First-principles data

third transition state in the aqueous cleavage of the Ge-N bond of Ge(OH)3-NHGeH3 (a cluster model of germanium oxynitride) by H2O2 (keeping its O-O bond), 3 further explicit waters, etchant at 1 mol/L, associative path; at this point: Ge-O breaks by B3LYP-D4/C-PCM => internuclear distance of the scissile Ge–N bond to the leaving group 2.000 Å, imaginary frequency (absolute value) 72 cm^-1
Ru 5-atom cluster on α-cristobalite SiO2(101) with 4.9 Cl per square nanometre, lowest total energy among the structures sampled, no cluster-surface reaction by DFT (PBEsol) (remark: the same calculation in r2SCAN+rVV10 missed its lab check; rests on an intact structure that is metastable against reacting with the surface; the heaped form may be barely stable, or a saddle) => E/atom above the bulk metal 3.44 eV, E_bind per atom, free-atom reference (positive = stable) 4.32 eV